formula	case	method	remark	leading-edge position of the O K-edge XAS at σ_abs = 0.25 Mb [eV]	normalized first moment of the O K-edge XAS spectrum over 528–548 eV [eV]	photon energy hν of the single maximum in the O K-edge photoabsorption cross-section [eV]
reduced-density amorphous InGaZnO4 (ρ = 5.24 g cm⁻³)	O atom (neighbours Ga at 1.80 Å (which has 4 O), Zn at 1.95 Å (4 O), Ga at 1.95 Å (5 O)), undefected host, quenched structure no. 2, broadening width 1 eV, energies corrected to reproduce the experimental peak in ZnO	r2SCAN with half a core hole	such values missed their lab check; a learned potential made the glass	532.67	538.90	535.6